Simulation summary

fergusonite LuNbO4 (C2/c), (010) surface, 10.8 Å film by HSE06 -> ⟨d_NN⟩ 1.914 Å, vertical distance between the film's topmost and bottommost nuclei 10.06 Å, shortest nearest-neighbor distance 1.829 Å
AlCuCoIr, film with its surfaces parallel to the (110) planes, about 8 Å thick, with Ni for the outermost Al by PBEsol -> ⟨d_NN⟩ 2.446 Å, thickness t measured between outermost atomic centres 6.891 Å, distance from a substituted site to the nearest host atom in the film 2.324 Å
Nb2Sn3S10 (C2/m), sheet, 1 layer by r2SCAN+D3(BJ) -> ⟨d_NN⟩ 2.469 Å, thickness t measured between outermost atomic centres 3.230 Å, lattice constant a 3.578 Å, lattice constant b 32.37 Å
CdPb2Te3 (001) surface (Immm, no. 71), 13.2 Å film by r2SCAN -> ⟨d_NN⟩ 3.002 Å, vertical distance between the film's topmost and bottommost nuclei 10.96 Å, shortest nearest-neighbor distance 2.845 Å
AuRbSeS2 (010) surface (C2/c, no. 15), 12.4 Å film by r2SCAN -> ⟨d_NN⟩ 2.467 Å, vertical distance between the film's topmost and bottommost nuclei 11.42 Å, shortest nearest-neighbor distance 2.244 Å
Ba3In2O4S2 (I4/mmm), (101) surface, 12.7 Å film by HSE06 -> ⟨d_NN⟩ 2.404 Å, vertical distance between the film's topmost and bottommost nuclei 11.89 Å, shortest nearest-neighbor distance 2.109 Å
Y2IrNi (Amm2), (010) surface, 3.9 Å film by r2SCAN -> ⟨d_NN⟩ 2.590 Å, vertical distance between the film's topmost and bottommost nuclei 2.489 Å, shortest nearest-neighbor distance 2.468 Å
CuInSn (P42/mmc), (101) surface, 7.3 Å film by r2SCAN -> ⟨d_NN⟩ 2.714 Å, vertical distance between the film's topmost and bottommost nuclei 5.593 Å, shortest nearest-neighbor distance 2.668 Å
AuHf4S8 (001) surface (F-43m, no. 216), 15.6 Å film by PBEsol -> ⟨d_NN⟩ 2.440 Å, vertical distance between the film's topmost and bottommost nuclei 13.49 Å, shortest nearest-neighbor distance 2.336 Å
Sb4Se3Te3 (Cm), sheet, 2 layers by r2SCAN+D3(BJ) -> ⟨d_NN⟩ 2.909 Å, thickness t measured between outermost atomic centres 17.21 Å, mean interlayer distance 10.08 Å
Ga2Co2Y (100) surface (I4/mmm, no. 139), 6.0 Å film by PBEsol -> ⟨d_NN⟩ 2.408 Å, vertical distance between the film's topmost and bottommost nuclei 4.268 Å, shortest nearest-neighbor distance 2.215 Å
Ga3NiRu2Zr3 (10-10) surface (P-62m, no. 189), 18.4 Å film by r2SCAN -> ⟨d_NN⟩ 2.600 Å, vertical distance between the film's topmost and bottommost nuclei 16.86 Å, shortest nearest-neighbor distance 2.470 Å
NiRh4Ir4, film with its surfaces parallel to the (110) planes, about 11 Å thick (on the ordered crystal's own axes), with Pt for the outermost Ir by PBEsol -> ⟨d_NN⟩ 2.612 Å, thickness t measured between outermost atomic centres 9.288 Å, distance from a substituted site to the nearest host atom in the film 2.616 Å
TiHf2Si2 (101) surface (P4/mbm, no. 127), 11.3 Å film by r2SCAN -> ⟨d_NN⟩ 2.560 Å, vertical distance between the film's topmost and bottommost nuclei 10.51 Å, shortest nearest-neighbor distance 2.382 Å
Hf3S5Te (P31m, no. 157), two-dimensional (2D) nanosheet, 1 layer by HSE06+D3 -> ⟨d_NN⟩ 2.570 Å, thickness t measured between outermost atomic centres 3.298 Å, lattice constant a 6.362 Å
Mo3Ti2S10 (Cm, no. 8), two-dimensional (2D) nanosheet, 2 layers by r2SCAN+D3(BJ) -> ⟨d_NN⟩ 2.400 Å, thickness t measured between outermost atomic centres 9.076 Å, mean interlayer distance 6.004 Å
BaTeI (010) surface (Immm, no. 71), 13.0 Å film by HSE06 -> ⟨d_NN⟩ 3.228 Å, vertical distance between the film's topmost and bottommost nuclei 12.64 Å, shortest nearest-neighbor distance 2.766 Å
FeMn (11-20) surface (P-6m2, no. 187), 7.3 Å film by PBEsol (remark: doubtful) -> ⟨d_NN⟩ 2.368 Å, vertical distance between the film's topmost and bottommost nuclei 6.248 Å, shortest nearest-neighbor distance 2.340 Å
ordered Sb2Se2.5S0.5, two-dimensional (2D) nanosheet by PBEsol -> ⟨d_NN⟩ 2.654 Å, thickness t measured between outermost atomic centres 5.935 Å, lattice constant a 3.951 Å, lattice constant b 9.907 Å, mean nearest-neighbour (NN) separation for sulfur 2.456 Å, mean nearest-neighbour (NN) separation for selenium 2.709 Å
RuTa2 (101) surface (P4/mmm, no. 123), 12.1 Å film by r2SCAN -> ⟨d_NN⟩ 2.676 Å, vertical distance between the film's topmost and bottommost nuclei 10.80 Å, shortest nearest-neighbor distance 2.514 Å
Ta3WRu2 (Imma), (001) surface, 6.7 Å film by r2SCAN -> ⟨d_NN⟩ 2.685 Å, vertical distance between the film's topmost and bottommost nuclei 4.458 Å, shortest nearest-neighbor distance 2.620 Å
MnFe2Co (Pmm2), (110) surface, 10.2 Å film by r2SCAN -> ⟨d_NN⟩ 2.413 Å, vertical distance between the film's topmost and bottommost nuclei 9.348 Å, shortest nearest-neighbor distance 2.359 Å
CdLiCsTe2 (100) surface (I-4m2, no. 119), 4.6 Å film by HSE06 -> ⟨d_NN⟩ 2.924 Å, vertical distance between the film's topmost and bottommost nuclei 5.239 Å, shortest nearest-neighbor distance 2.677 Å
LaPdGa2Si (Imm2), (100) surface, 4.2 Å film by r2SCAN -> ⟨d_NN⟩ 2.572 Å, vertical distance between the film's topmost and bottommost nuclei 2.312 Å, shortest nearest-neighbor distance 2.403 Å